r²SCAN predicts that ZrCoNi4 (space group F-43m) has an average volume per atom of 12.4 Å^3/atom. r²SCAN predicts that BaMg2PtZn (space group I4mm) has a main component Vzz of the EFG tensor at Ba of 5.55 ×10²¹ V/m², a (Vxx − Vyy)/Vzz at the Ba site of 0.00, a magnitude of the Ba quadrupole coupling constant of 31.7 MHz, a highest Ba NQR frequency of 15.8 MHz, a main component Vzz of the EFG tensor at Mg of -1.07 ×10²¹ V/m² and a (Vxx − Vyy)/Vzz at the Mg site of 0.55.